First-principles data

Task: estimate the r2SCAN result for ScAu6Zn8 [R-3].
Answer: wavelength (dip in reflectance) 650 nm and reflectance (dip in reflectance) 56 %

Task: estimate the r2SCAN result for PtBa4Si3 [Pmm2].
Answer: wavelength (dip in reflectance) 480 nm and reflectance (dip in reflectance) 39 %

Q: What does r2SCAN give for ZnRu5Sc6 [Immm]?
A: The wavelength (dip in reflectance) is 470 nm and the reflectance (dip in reflectance) is 40 %.

Q: What does r2SCAN give for Pd3Se4 [Fd-3m]?
A: The wavelength (dip in reflectance) is 490 nm and the reflectance (dip in reflectance) is 48 %.